- (111) surface of gold carrying 3.4 Br per nm² on the terrace, etch step *AuBr + *Br → AuBr2(g) (the Au is an adatom, and takes Br from the terrace), surface unit cell of 1.16 nm²: rev-vdW-DF2//r2SCAN+rVV10 (remark: not checked against measurements) energy of reaction to the adsorbed products, desorption energy not included -0.50 eV
- the reaction CH3CH* → CH3C* + H* on Si-terminated TiSi(210) (axes b < c < a): RPBE//rev-vdW-DF2 (remark: not checked against measurements) energy change of the surface reaction, each species adsorbed on its own 0.47 eV
- amorphous HfO$_{2}$ with 6.7 OH/nm², reaction OH* + HexSH → C6H13S* + H2O (HexSH = hexanethiol), 1.19 nm² surface unit cell: HSE06-D3(BJ)//r2SCAN+rVV10 (remark: not checked against measurements; one patch of a glass that a learned potential made) reaction energy with the products still adsorbed, referenced to the separated reactants -1.42 eV, reaction energy from the separated reactants to the separated products -0.67 eV, desorption energy E$_{des}$ of the gas-phase product 0.75 eV
- the reaction AlH3(N(CH3)3)* → AlH2(N(CH3)3)* + H* on Al/Rh-terminated RhAl(110): RPBE//rev-vdW-DF2 (remark: this method puts whole depositions too far uphill) energy change of the surface reaction, each species adsorbed on its own -0.02 eV
- Ru(0001) (clean surface), reaction HfCl4 → HfCl3* + Cl* at a full inhibitor layer of thiophene (bound by thiophene → C4H4S*; 2.5 per nm²), 1.57 nm² surface unit cell: optB88-vdW//r2SCAN+rVV10 (remark: not checked against measurements) reaction energy with the products still adsorbed, referenced to the separated reactants -0.80 eV
- the reaction Mo(CH2CHCH2)(CH2CHCH)* → Mo(CH2CHCH2)* + CH2CHCH* on Mo(110): r2SCAN+rVV10//rev-vdW-DF2 (remark: this method puts whole depositions too far uphill) energy change of the surface reaction, each species adsorbed on its own -0.03 eV
- CH$_{2}$-bridged OSG (SiCOH) with CH$_{2}$ at 25% of the bridging sites (modeled as Si$_{32}$C$_{16}$O$_{48}$H$_{32}$), reaction Si-O + H2O → Si-OH + H-O of one molecule with one Si-O bond, single 1.63 Å bond picked for low TS energy, attacked Si 4-fold coordinated by O, leaving O 2-fold coordinated by Si, bond angle at that O 134°: r2SCAN+rVV10 (remark: this method missed its lab check on reaction energies; the glass is a bond-switching model) ΔE$_{rxn}$ (vs. free molecule + empty glass, negative = favourable) 0.02 eV
- splitting of CH$_{2}$OH* into CH$_{2}$* and OH* on the TaSi$_{2}$(10-12) surface with silicon as the outermost layer: RPBE//rev-vdW-DF2 (remark: not checked against measurements; the surface itself rearranges) energy change of the surface reaction, each species adsorbed on its own -1.09 eV